At the r2SCAN+rVV10 level, SnTe2S6 (C2/m) shows a hole eff. mass (25° from [101]) of 0.66 m_0, a b-axis hole effective mass of 0.94 m_0 and a hole eff. mass (16° from [10−1]) of 3.2 m_0.
At the r2SCAN+rVV10 level, GaKI2 (Cm) shows a b-axis hole effective mass of 0.36 m_0, a mh at 7° to [100] of 0.40 m_0 and a hole effective mass mh* at 7° from the (001) normal of 0.47 m_0.
At the r²SCAN level, K2Ca4Si8O21 (P-1) shows a mh at 13° to [100] of 7.6 m_0 and a hole effective mass at 7° from the b axis of 31 m_0.
At the r²SCAN level, Pd2BaS3 (P41212) shows a hole effective mass in the ab plane of 1.1 m_0 and a hole effective mass along the c axis of 1.8 m_0.
At the r²SCAN level, CaThB2O6 (R-3) shows a hole effective mass in the ab plane of 4.8 m_0 and a hole effective mass along the c axis of 5.3 m_0.
At the r2SCAN+U level, NiMgNaAtO6 (P312) shows a hole effective mass in the ab plane of 6.8 m_0 and a hole effective mass along the c axis of 35 m_0.
At the r2SCAN+rVV10 level, Y2TmTl3S6 (C2/m) shows a hole effective mass perpendicular to the ab plane of 0.20 m_0, a b-axis hole effective mass of 0.62 m_0 and a hole eff. mass (a direction) of 0.62 m_0.
At the r²SCAN level, ZrTlFr2OF5 (I4mm) shows a hole effective mass in the ab plane of 11 m_0 and a hole effective mass along the c axis of 0.40 m_0.